{"formula": "tetragonal Sc4Zr5(110)", "sg": "I4/mmm, tetragonal", "case": "13.5 Å film", "xc": "LDA", "remark": "doubtful: it includes the strain energy of another functional's geometry", "surface energy per unit area [J m-2]": 1.4}
{"formula": "tetragonal Al5Co2Ta(100)", "sg": "I4/mmm, tetragonal", "case": "7.8 Å film", "xc": "r2SCAN+rVV10", "surface energy per unit area [J m-2]": 2.6}
{"formula": "hexagonal N2VY(11-20)", "sg": "P63/mmc, hexagonal", "case": "7.7 Å film", "xc": "MACE-MPA-0 (machine-learned potential)", "surface energy per unit area [J m-2]": 1.2}
{"formula": "Si3C", "sg": "P-6m2", "case": "(11-20) surface, 5.1 Å film", "xc": "PET-OMat-S (machine-learned potential)", "surface energy per unit area [J m-2]": 0.8}